According to a collision-limit estimate on PBE0-D3(BJ), the gas-phase reaction CHCl3 → CCl3 + H (remark: not checked against measurements) has a log10 of an upper bound on the high-pressure rate constant in s⁻¹ at 200 °C of -23.8, a log10 of an upper bound on the high-pressure rate constant in s⁻¹ at 300 °C of -16.7 and a log10 of an upper bound on the high-pressure rate constant in s⁻¹ at 400 °C of -11.6. At the a collision-limit estimate on CCSD(T)//PBE0-D3(BJ) level, the gas-phase reaction SnEt → Sn + Et (remark: not checked against measurements; spin-orbit coupling is treated only roughly) shows a log10 of an upper bound on the high-pressure rate constant in s⁻¹ at 200 °C of -3.2, a log10 of an upper bound on the high-pressure rate constant in s⁻¹ at 300 °C of 0.1 and a log10 of an upper bound on the high-pressure rate constant in s⁻¹ at 400 °C of 2.4. According to a collision-limit estimate on PBE0-D3(BJ), the gas-phase reaction As(iBu)Cl2 → AsCl2 + iBu (remark: not checked against measurements) has a log10 of an upper bound on the high-pressure rate constant in s⁻¹ at 200 °C of -7.7, a log10 of an upper bound on the high-pressure rate constant in s⁻¹ at 300 °C of -2.9 and a log10 of an upper bound on the high-pressure rate constant in s⁻¹ at 400 °C of 0.5. At the a collision-limit estimate on CCSD(T)//PBE0-D3(BJ) level, the gas-phase reaction GeHEt3 → GeHEt2 + Et (remark: not checked against measurements) shows a log10 of an upper bound on the high-pressure rate constant in s⁻¹ at 200 °C of -14.9, a log10 of an upper bound on the high-pressure rate constant in s⁻¹ at 300 °C of -8.7 and a log10 of an upper bound on the high-pressure rate constant in s⁻¹ at 400 °C of -4.4. According to a collision-limit estimate on r2SCAN-D4//PBE0-D3(BJ), the gas-phase reaction LaCp3(py) → LaCp3 + pyridine (py: pyridine) (remark: not checked against measurements) has a log10 of an upper bound on the high-pressure rate constant in s⁻¹ at 200 °C of 9.7, a log10 of an upper bound on the high-pressure rate constant in s⁻¹ at 300 °C of 11.2 and a log10 of an upper bound on the high-pressure rate constant in s⁻¹ at 400 °C of 12.3. At the a collision-limit estimate on ωB97M-V//PBE0-D3(BJ) level, the gas-phase reaction AuMe3(PEt3) → AuMe3 + PEt3 (remark: not checked against measurements) shows a log10 of an upper bound on the high-pressure rate constant in s⁻¹ at 200 °C of -0.8, a log10 of an upper bound on the high-pressure rate constant in s⁻¹ at 300 °C of 2.7 and a log10 of an upper bound on the high-pressure rate constant in s⁻¹ at 400 °C of 5.2. According to a collision-limit estimate on CCSD(T)//PBE0-D3(BJ), the gas-phase reaction InH2(SiMe3) → InH2 + SiMe3 (remark: not checked against measurements) has a log10 of an upper bound on the high-pressure rate constant in s⁻¹ at 200 °C of -11.7, a log10 of an upper bound on the high-pressure rate constant in s⁻¹ at 300 °C of -6.7 and a log10 of an upper bound on the high-pressure rate constant in s⁻¹ at 400 °C of -3.1. According to a collision-limit estimate on ωB97M-V//PBE0-D3(BJ), the gas-phase reaction Si(NMe2) → Si + NMe2 (remark: not checked against measurements) has a log10 of an upper bound on the high-pressure rate constant in s⁻¹ at 200 °C of -25.1, a log10 of an upper bound on the high-pressure rate constant in s⁻¹ at 300 °C of -17.7 and a log10 of an upper bound on the high-pressure rate constant in s⁻¹ at 400 °C of -12.5. At the a collision-limit estimate on PBE0-D3(BJ) level, the gas-phase reaction In(acac) → In + acac (acac: acetylacetonato) (remark: not checked against measurements; spin-orbit coupling is treated only roughly) shows a log10 of an upper bound on the high-pressure rate constant in s⁻¹ at 200 °C of -23.4, a log10 of an upper bound on the high-pressure rate constant in s⁻¹ at 300 °C of -16.3 and a log10 of an upper bound on the high-pressure rate constant in s⁻¹ at 400 °C of -11.4. According to a collision-limit estimate on ωB97M(2)//PBE0-D3(BJ), the gas-phase reaction Ti(iPr)(NMe2)3 → Ti(NMe2)3 + iPr (remark: not checked against measurements) has a log10 of an upper bound on the high-pressure rate constant in s⁻¹ at 200 °C of -7.0, a log10 of an upper bound on the high-pressure rate constant in s⁻¹ at 300 °C of -2.4 and a log10 of an upper bound on the high-pressure rate constant in s⁻¹ at 400 °C of 0.9. According to a collision-limit estimate on CCSD(T)//PBE0-D3(BJ), the gas-phase reaction AgCl(py) → AgCl + pyridine (py: pyridine) (remark: not checked against measurements) has a log10 of an upper bound on the high-pressure rate constant in s⁻¹ at 200 °C of 2.1, a log10 of an upper bound on the high-pressure rate constant in s⁻¹ at 300 °C of 4.9 and a log10 of an upper bound on the high-pressure rate constant in s⁻¹ at 400 °C of 6.8. According to a collision-limit estimate on r2SCAN-D4//PBE0-D3(BJ), the gas-phase reaction TiCl2(NH2)2 → TiCl2(NH2) + NH2 (remark: not checked against measurements) has a log10 of an upper bound on the high-pressure rate constant in s⁻¹ at 200 °C of -19.7, a log10 of an upper bound on the high-pressure rate constant in s⁻¹ at 300 °C of -13.2 and a log10 of an upper bound on the high-pressure rate constant in s⁻¹ at 400 °C of -8.6.